Computed values

PtIrRaSe₄O₂ (space group C2) / mBEEF (remark: doubtful: it includes the strain energy of another functional's geometry) / alloy formation enthalpy from the P312 parent compounds RaIrPtO₆ and RaIrPtSe₆: 38.51 meV/atom
RaIrPtSe5O (space group P1) / mBEEF (remark: doubtful: it includes the strain energy of another functional's geometry) / alloy formation enthalpy from the P312 parent compounds RaIrPtO₆ and RaIrPtSe₆: -13.24 meV/atom